Computed values

TaNbVO6 in Cm, two-up, one-down spin sequence by SOGGA -> total magnetic moment per atom 0.11 μB/atom
Co3FeSe4S4 in C2/m by r²SCAN+rVV10 -> total magnetic moment per atom 0.16 μB/atom